At the r2SCAN on HSE06 geometries level, a vacancy–W defect pair (Vac_{O}–W_{Hf}) in ordered Hf0.5Zr0.5O2 [#7] (polar orthorhombic phase, Hf and Zr in alternate (001) planes, charge 0, spin 1, on the O site with 2 Hf and 2 Zr at a mean 2.19 Å, about C1 symmetry, nucleus: Zr with 6 O at 2.07 to 2.21 Å, 3.33 Å from the atom with the most spin) (remark: hardly checked against measurements for such a metal; the isotropic part is numerically unsure by about 3 MHz; the isotropic part lacks core polarization; in a test radical the isotropic part was over 25% off the all-electron value) shows an isotropic component of the ⁹¹Zr hyperfine tensor of 13.0 MHz.

At the rev-vdW-DF2//r2SCAN+rVV10 level, the etch step (*N)2(*NH)Si(CF3) + HF(g) → (*N)2SiF(CF3) + *NH2 (HF breaking the Si-N back bond (to *NH)) on β-Si3N4(0001) surface with 6.0 NH2 groups and 6.0 NH groups per nm² (periodic slab with a lateral area of 1.50 nm²) (remark: not checked against measurements) shows a ΔE_ads prior to reaction (< 0 when bound) of -0.76 eV.

At the LAK on r2SCAN geometries level, an O atom (bonded to 2 In and 1 Ga; 3.91 Å from the defect) at an O vacancy holding one H (charge -1; as H on metal; the missing O was bonded to 2 In and 1 Ga; nearest metals Ga at 1.8 Å, In at 2.0 Å, In at 2.4 Å, In at 3.4 Å and In at 3.5 Å) in amorphous indium-gallium oxide (2:1 In:Ga) (remark: such values missed their lab check; a learned potential made the glass; it may ionize in a larger cell; metals trap two of the electrons, and in HSE06 such forms are almost never as stable as charge +1; includes a lasting rearrangement of the glass) shows a C_Q(¹⁷O) of 4.01 MHz.

According to detailed balance with unit sticking on optB88-vdW//rev-vdW-DF2, molecularly adsorbed cyclohexa-1,3-diene on platinum (111) (chd: 1,3-cyclohexadiene) (remark: the same calculation in rev-vdW-DF2 missed its lab check on binding energies) has a log10 of the thermal desorption rate constant k_des in s⁻¹ at 200 °C of -5.5, a log10 of the thermal desorption rate constant k_des in s⁻¹ at 300 °C of -1.3 and a log10 of the thermal desorption rate constant k_des in s⁻¹ at 400 °C of 1.6.

At the rev-vdW-DF2 level, the band of the rock of CH3 bonded to N (mixed with the antisymmetric N-C stretch of CH3 bonded to N; the 3rd highest in wavenumber of 3 such; 6 modes per cell) at the reacting site after the step Ge-O-H* + Hf(NMe2)4 → Ge-O-Hf(NMe2)3* + HNMe2 (earlier: GeCl4 binds at O-H and loses Cl as HCl, then H2O replaces the grafted group's Cl with OH, releasing HCl (three times)) on α-cristobalite SiO2(101) surface with 4.9 single silanol groups per nm² (lateral cell size 1.6 nm²) (remark: such values missed their lab check in r2SCAN+rVV10; the product may have lower forms) shows an intensity-weighted centroid of the harmonic frequencies of 1046 cm^-1.

At the rev-vdW-DF2 on r2SCAN+rVV10 geometries level, one Kr atom in a-HfAl2O5 (guest in the most stable position of one cell, its centre 0.84 Å from the nearest atom of the empty glass, nearest guest–host pair Kr–O at 2.70 Å) (remark: not checked against measurements; a learned potential made the glass; bonds of the glass change) shows a solution energy (relative to the free gas, negative if bound) of 1.49 eV.

According to RPBE, a Si adatom on Zr(0001) (remark: not checked against measurements; the program warned about an electronic state; the slab's magnetism may be an artefact) has an E_ad, free-atom reference (negative for exothermic adsorption) of -4.631 eV.

At the rev-vdW-DF2 level, an adlayer of vtms on Al/Cu-terminated η2-CuAl(001) (axes b < c < a) (1.23 nm² cell, vtms: vinyltrimethylsilane, SiC5H12) (remark: not checked against measurements; the surface itself rearranges; a forced packing, past saturation) shows a mean energy of adsorption per adsorbed species at 4.1 nm⁻² (more negative = stronger binding, zero = unbound) of -0.14 eV.

At the LAK on r2SCAN geometries level, an O atom (bonded to 1 In and 2 Zn; 3.03 Å from the defect) at an O vacancy holding two H (charge 0; as two H on metals; the missing O was bonded to 2 In and 1 Zn; nearest metals Zn at 2.0 Å, In at 2.1 Å, Zn at 2.9 Å, In at 3.1 Å and Zn at 3.4 Å) in a-InGaZnO (In:Ga:Zn = 2:1:2) (remark: such values missed their lab check; a learned potential made the glass; includes a lasting rearrangement of the glass) shows a C_Q(¹⁷O) of 4.96 MHz.

At the PBE0-D3(BJ)/SMD//B3LYP-D4 level, the attack of OH⁻, accompanied by N(CH3)4⁺, that cleaves the Si–O bond of Si(OSiH3)3-OSiH3 (a molecular model of SiO2) in water (explicit solvation by 3 extra waters, 1 molar etchant in preassociated form, associative channel) (remark: this method missed its lab check) shows a G_rel of the reactant complex (RC) at 25 °C, with the infinitely separated reactants set to zero of 30.1 kJ mol⁻¹, a Gibbs free energy of the first transition state (Si-O bond formation) relative to the separated reactants at 25 °C of 56.1 kJ mol⁻¹, a G(adduct intermediate) − G(separated reactants) at 25 °C of 6.0 kJ mol⁻¹, a ΔG of TS2 vs. separated reactants (Si–O cleavage, 25 °C) of 32.7 kJ mol⁻¹ and a ΔG of the product complex vs. separated reactants (25 °C) of -20.6 kJ mol⁻¹.

According to PBEsol ΔSCF on r2SCAN+rVV10 geometries, a C atom (bonded to 3 H and N; one of 3 alike) of intact adsorbed NMe3 on Ge(100)-p(2×2) (clean, buckled dimers) (θ = 0.78 nm⁻²) has a C 1s BE (vs. E_vac of the adsorbate-free surface, one-point calibration to experiment) of 290.87 eV.

According to HSE06 ΔSCF, a Ge atom (bonded to 1 N at 1.92 Å and 3 Ge at 2.49 to 2.57 Å; bonded to the added N; 1.8 Å into the Ge from the interface) at a Ge dangling bond (backed by three Ge) with N in place of the Ge (charge -2; 1.2 Å into the Ge from the interface) in a stack of Al2O3 film on the Ge(001) substrate (remark: atoms' shifts narrowly missed their lab check; one small model of the interface) has a Ge 2p chemical shift relative to the same atom in the absence of the defect of -0.45 eV.

According to r2SCAN meta-GGA, I trapped at a vacancy of Si in TiSi2 [Cmcm] (the lowest of the inequivalent Si sites, I next to 4 Ti and 8 Si) (remark: rough, from a coarse k-mesh) has a relaxation volume ΔV_rel of 15.8 Å^3.

At the DD-PBE0 on HSE06 geometries level, a vacancy–Si defect pair (Vac_{O}–Si_{Hf}) in zircon-type HfSiO4 (charge +1, spin 1/2, about Cs symmetry, nucleus: Si with 3 O at 1.62 to 1.63 Å, with the most spin) (remark: this charge is never the stable one) shows a ∫(ρ↑ − ρ↓) dV over the atom's Voronoi cell of 0.593 electrons.

At the HSE06 ΔSCF on r2SCAN+rVV10 geometries level, a C atom (in C10H24N3W; bonded to 3 H and C; one of 6 alike) of the adsorbed product of the step O-H* + W(NtBu)2(NMe2)2 → O-W(NtBu)2(NMe2)* + HNMe2 on hydroxylated α-Al2O3 (0001) facet with bridge-bonded OH at a surface concentration of 15.3/nm² (θ = 0.73 nm⁻²) (remark: not checked against measurements; the product may have lower forms) shows a core-level C 1s binding-energy shift (relative to C bonded to 3 H and C in gaseous W(NtBu)2(NMe2)2) of -1.30 eV.

At the r2SCAN+rVV10 level, the etch step SF4(g) → F (on 1 Cu) + SF3 (on 1 O), with the surface's Cu-Cu, Cu-Cu, Cu-Cu, Cu-Cu and Cu-Cu formed, and Cu-Cu, Cu-Cu, Cu-Cu, Cu-Cu and Cu-Cu parted (SF4 breaking its S-F bond) on bare (111) surface of Cu2O (periodic slab with a lateral area of 1.24 nm²) (remark: the reference surface relaxed to a lower form; the surface is metastable, as it has a lower form) shows a change in zero-point energy upon adsorption, before reaction of 0 eV and a zero-point energy correction to the reaction energy relative to the separated reactants of 0.00 eV.

According to LAK ΔSCF on r2SCAN geometries, a Ga atom (with a share of the trapped electrons; neighbours O at 1.84, 1.87 and 1.87 Å; nearest metal In at 2.60 Å; 3.5 Å from the defect) at an O vacancy holding one H (charge -1; as H on metal; the missing O was bonded to 4 In; nearest metals In at 2.2 Å, In at 2.3 Å, In at 2.5 Å, In at 2.6 Å and Ga at 3.5 Å) in amorphous In-Ga-Zn oxide (In:Ga:Zn = 3:1:1) (remark: not checked against measurements; a learned potential made the glass; it may ionize in a larger cell; metals trap two of the electrons, and in HSE06 such forms are almost never as stable as charge +1; without the cell's charged background, about 0.2 eV higher per unit of positive charge) has a Ga 2p core-level shift (CLS) from the mean Ga binding energy in the pristine film of -0.42 eV.

According to HSE06 at r2SCAN's lattice, O on Sb's site in zinc-blende GaSb [F-43m] (charge +1, C3v symmetry, local vibrational mode: the highest of 3, 2-fold degenerate) has a harmonic vibrational frequency (64-site supercell, single k-point) of 366 cm^-1.

According to r2SCAN meta-GGA, an O atom (neighbours Ga at 1.84 Å (which has 4 O), Ga at 1.90 Å (5 O), Ga at 1.94 Å (4 O); 1.95 Å from the defect) at an O vacancy with one H 4.0 Å away (charge +1; as H on metal; the missing O was bonded to 3 Ga; the metals nearest to the vacant site are Ga at 1.7 Å, Ga at 2.1 Å, Ga at 2.4 Å, Ga at 3.0 Å and Ga at 3.4 Å) in amorphous gallium-zinc oxide (5:1 Ga:Zn) (remark: such values missed their lab check; a learned potential made the glass; includes a lasting rearrangement of the glass) has a C_Q(¹⁷O) of 4.06 MHz and an EFG tensor asymmetry of 0.71.

According to PBEsol on r2SCAN+rVV10 geometries, an anatase TiO2 supercell of 16 formula units with 2 In and 1 Mo substituting for Ti (most stable of the configurations tested, unstressed, C2 space group, axes in the ideal anatase setting with a ≤ b) (remark: not checked against measurements) has a site-averaged aa component of the Mo Born effective charge tensor of 6.14 e, an avg. Mo Born effective charge (BEC, bb component) of 6.14 e, a mean Born effective charge Z*_cc of Mo of 6.92 e, a site-averaged aa component of the O Born effective charge tensor of -3.04 e, an avg. O Born effective charge (BEC, bb component) of -3.04 e and a mean Born effective charge Z*_cc of O of -2.66 e.

According to HSE06 on r2SCAN geometries, an In atom (neighbours O at 2.09, 2.10, 2.14, 2.18 and 2.24 Å; nearest metal In at 3.17 Å; 2.1 Å from the defect) at an O vacancy (charge +2; the missing O was bonded to 4 In; nearest metals In at 2.1 Å, In at 2.4 Å, In at 2.6 Å, In at 3.1 Å and In at 3.1 Å) in amorphous In-Zn oxide (In:Zn = 5:1) (remark: such values missed their lab check, which had only other elements; a learned potential made the glass) has an indium-115 quadrupolar coupling C_Q of 172 MHz and an EFG tensor asymmetry of 0.50.

According to r2SCAN meta-GGA, an O atom (bonded to 1 In, 1 Ga and 1 Zn; 2.83 Å from the defect) at an O vacancy with one H 2.3 Å away (charge -1; as H on metal; the missing O was bonded to 3 In and 1 Ga; the metals nearest to the vacant site are In at 1.9 Å, In at 1.9 Å, Ga at 2.1 Å, In at 2.6 Å and Ga at 3.6 Å) in amorphous InGaZnO4 (remark: not checked against measurements; a learned potential made the glass; it may ionize in a larger cell; metals trap two of the electrons, and in HSE06 such forms are almost never as stable as charge +1; without the cell's charged background, about 0.2 eV higher per unit of positive charge; with the core hole its sign may differ) has an initial-state O 1s binding energy relative to the average for oxygen in the defect-free film of -0.55 eV and an O 1s BE shift (initial state only, same atom, defective minus pristine) of 0.02 eV.

According to r2SCAN meta-GGA, an O atom (bonded to 1 In and 2 Ga; 2.35 Å from the defect) at interstitial H (charge -1; as a hydroxyl; nearest metals Zn at 2.7 Å, In at 2.7 Å, In at 3.1 Å, Zn at 3.2 Å and Ga at 3.3 Å) in a-InGaZnO (In:Ga:Zn = 1:4:1) (remark: such values missed their lab check; a learned potential made the glass; metals trap two of the electrons, and in HSE06 such forms are almost never as stable as charge +1) has a C_Q(¹⁷O) of 4.67 MHz and an EFG tensor asymmetry of 0.69.

According to DD-PBE0 on HSE06 geometries, a vacancy–Ca defect pair (Vac_{Ga}–Ca_{Ga}) in beta-Ga2O3 (charge -1, spin 1/2, on the Ga site with 4 O at a mean 1.84 Å and the Ga site with 6 O at a mean 2.00 Å, about C1 symmetry, nucleus: Ga with 4 O at 1.80 to 1.97 Å, 2.71 Å from the atom with the most spin) (remark: the isotropic part lacks core polarization) has a ⁶⁹Ga isotropic hyperfine coupling of -43.0 MHz and a ⁶⁹Ga anisotropic hyperfine parameter b (A∥ = a + 2b) of -1.58 MHz.

According to r2SCAN ΔSCF on r2SCAN+rVV10 geometries, a surface Ni atom (bonded to 4 Si, and to N of the adsorbate; 0.7 Å above the adsorbate-free surface's top heavy atom) beside intact adsorbed Ta(NtBu)(NEt2)3 on clean NiSi(010) surface (indexed in Pnma with b as the shortest axis) (θ = 0.44 nm⁻²) (remark: its lab check passed, but had no case like this; the thin slab distorts; the surface is metastable, as it has a lower form) has a Ni 2p3/2 relative binding energy (substrate line set to zero) of -0.69 eV, a Ni 2p3/2 initial-state shift vs. the substrate line of -0.62 eV and a final-state (screening) contribution to the Ni 2p3/2 binding energy shift from the substrate line of -0.07 eV.

At the HSE06 ΔSCF on r2SCAN geometries level, S on C's site next to interstitial H in C [Fd-3m] (charge -1, atom: S with 1 H at 1.28 Å and 4 C at 1.71 to 1.86 Å, part of the defect) (remark: such values missed their lab check, which had only other elements; one k-point can split like atoms by about 0.3 eV) shows a S 2p BE shift referenced to the sulfur-on-carbon defect with charge +2 of -7.48 eV.

At the HSE06-D3(BJ) on r2SCAN+rVV10 geometries level, a bilayer of GaSe-type GaInS2 (S-In-Ga-S from the bottom) on GaSe-type GaInS2 (S-Ga-In-S from the bottom) in AbbA BccB stacking (sites lettered from the bottom, anions in capitals) (remark: not checked against measurements) shows a potential step ΔV (upper minus lower vacuum) of 3.5 mV.

According to HSE06 on r2SCAN geometries, an O atom (bonded to 3 Ga; 3.76 Å from the defect) at an O vacancy holding one H (charge +1; as H on metal; the missing O was bonded to 1 In and 2 Ga; nearest metals Ga at 1.9 Å, In at 2.3 Å, Ga at 2.8 Å, In at 3.5 Å and In at 3.6 Å) in amorphous indium-gallium oxide (1:1 In:Ga) (remark: such values missed their lab check; a learned potential made the glass) has a C_Q(¹⁷O) of 5.15 MHz.

According to r2SCAN+rVV10//rev-vdW-DF2, the reaction CHCF2* → CCF2* + H* on Rh(100) (remark: not checked against measurements) has a ΔE of reaction with adsorbates at infinite separation of -0.53 eV.

At the DD-r2SCAN + one-dimensional multiphonon theory with HSE06 coupling level, Cr substituting for Ti in rutile TiO2 (spin state with total moment 1 μB for defect charge +1 and 2 μB for defect charge 0) (remark: a lower electronic state was found; depends on the cell's size; other routes probably dominate; such values missed their lab check badly, and real capture can be far faster) shows a direct nonradiative multiphonon electron capture cross section at T = 300 K, initial charge state +1 of 5.3e-24 cm².

According to HSE06 on r2SCAN geometries, Sb_P at the In core of the 30° Shockley partial dislocation in indium phosphide (InP) [#216] (Burgers vector 1/6⟨112⟩, line along ⟨110⟩, glide plane (111), core structure: glide set, with its core atoms paired along the line, one defect per 16.7 Å of line) (remark: the same calculation in r2SCAN missed its lab check in Si) has a segregation energy to the dislocation with E_F at VBM + 0.83 eV, sign chosen so that positive means attraction of 0.35 eV and a segregation energy to the dislocation with E_F at VBM + 1.33 eV, sign chosen so that positive means attraction of 0.33 eV.

At the r2SCAN meta-GGA level, an In atom (neighbours O at 2.02, 2.07, 2.10, 2.20 and 2.30 Å; nearest metal Ga at 3.01 Å; 2.72 Å from the defect) at an O vacancy (charge +2; the missing O was bonded to 3 In and 1 Ga; nearest metals Ga at 2.3 Å, In at 2.3 Å, In at 2.4 Å, In at 2.7 Å and Ga at 2.9 Å) in amorphous indium-gallium oxide (1:2 In:Ga) (remark: such values missed their lab check, which had only other elements; a learned potential made the glass; the sign means little, as η is near 1) shows an indium-115 quadrupolar coupling C_Q of 351 MHz and an EFG tensor asymmetry of 0.91.